Q: What does the study of adsorption in HSE06 (starting from r²SCAN's structures) give for the (101) surface of MnSnAs2 in I-42d?
A: The HSE06 ΔE_ads(O) is 0.61 eV, the CO adsorption energy (HSE06) is -0.26 eV and the HSE06 adsorption energy of O relative to that of CO is 0.87 eV.